Computed values

At the ωB97X-D3(BJ) level, gaseous CHFI⁺ (singlet, cation of: fluoroiodomethyl radical) shows a harmonic frequency 1 of 6 (lowest to highest) of 350 cm-1, a harmonic frequency 2 of 6 (lowest to highest) of 736 cm-1, a harmonic frequency 3 of 6 (lowest to highest) of 899 cm-1, a harmonic frequency 4 of 6 (lowest to highest) of 1332 cm-1, a harmonic frequency 5 of 6 (lowest to highest) of 1444 cm-1 and a harmonic frequency 6 of 6 (lowest to highest) of 3157 cm-1.
According to RPBE on rescaled r2SCAN geometries, the Ti-N pair (Ti on Cu's site and interstitial N) in Cu (Fm-3m) (108-site supercell, 1.83 Å apart, sharing 4 host neighbours, N beside 5 Cu) (remark: not checked against measurements) has a binding energy (positive for attraction) of 1.453 eV.
According to optB88-vdW//rev-vdW-DF2, AlCl3* → AlCl2* + Cl* on Al/Sc-terminated Al3Sc(111) (remark: this method puts whole depositions too far uphill) has a ΔE_rxn (species adsorbed separately) of -0.21 eV.
According to HSE06, a C–Si defect pair (C_O–Si_Hf) in HfO2 (Pca21) (in its lowest form at each charge) (remark: the supercell may bias an open shell's anisotropy; not checked against measurements) has a change in charged-state formation energy at EF = VBM, q = +1, hydrostatic ΔV/V = -1.5% of -27 meV, a change in charged-state formation energy at EF = VBM, q = +1, hydrostatic ΔV/V = +1.5% of 10 meV, a formation energy at -2% (001) biaxial strain relative to the unstrained crystal, charge state +1, Fermi level at the valence band maximum of 241 meV, a formation energy at +2% (001) biaxial strain relative to the unstrained crystal, charge state +1, Fermi level at the valence band maximum of -292 meV, a ΔE^f (q = +1, EF = Ev, σ ∥ [100], ε = -1%) of 24 meV and a ΔE^f (q = +1, EF = Ev, σ ∥ [100], ε = +1%) of -31 meV.
At the HSE06 on r2SCAN geometries level, an In atom (bonded to 5 O at 2.07 to 2.28 Å) (the higher in coupling of 2 such) in amorphous indium gallium zinc oxide with an atomic ratio of In:Ga:Zn = 10:1:1 (defect-free, quenched sample 1) (remark: such values missed their lab check, which had only other elements; a learned potential made the glass) shows a quadrupole coupling constant C_Q of ¹¹⁵In of 240 MHz.
According to r2SCAN, an O atom (bonded to 3 In and 1 Zn; 3.14 Å from the defect) at an O vacancy (charge +2; the missing O was bonded to 3 In and 1 Zn; nearest metals In at 2.4 Å, Zn at 2.5 Å, In at 2.6 Å, In at 2.6 Å and In at 3.4 Å) in amorphous indium gallium zinc oxide with an atomic ratio of In:Ga:Zn = 2:1:1 (remark: such values missed their lab check; a learned potential made the glass) has a nuclear quadrupole coupling constant C_Q of ¹⁷O of -2.72 MHz and a quadrupolar asymmetry parameter ηQ of 0.87.
According to PBEsol, perovskite SrTiO3 with 1 Zn_Ti and 2 Nb_Ti substitutions in 4 formula units (lowest arrangement found, stress-free, space group P1, pseudocubic axes a ≤ b ≤ c, single domain at 0 K and fixed strain) (remark: the same calculation in r2SCAN+rVV10 missed its lab check; seems to include a switch that may be irreversible; the cell is polar, so this may be a frozen ferroelectric's response; omits the quantum motion that keeps real SrTiO3 non-polar) has a large-signal permittivity along a over ±1 MV/cm of 156, a P_ind at 1 MV/cm along the less polarizable of +a and −a of 6.89 μC cm⁻², an energy stored per unit volume at 1 MV/cm along a, in the less easily polarised sense of 2.95 J/cm³, an induced polarization along the a axis at 1 MV/cm for the softer field polarity of 20.51 μC cm⁻² and an energy-storage density W at E = 1 MV/cm (E ∥ a, softer sense) of 4.18 J/cm³.
At the r2SCAN level, interstitial Si in 4H-SiC (P63mc) (net spin 1 μB at charge +1 and 0 μB at charge 0) (remark: a lower state was found; one charge is never the lowest (negative U); such energies were too low in their lab check) shows a vertical emission energy for radiative electron capture at charge state +1 of 0.76 eV, a vertical excitation energy from the defect level to the CBM, initial charge state 0 of 1.55 eV, a vertical emission energy for radiative hole capture at charge state 0 of 1.06 eV and a vertical optical ionization energy, hole to the valence band, initial charge state +1 of 1.84 eV.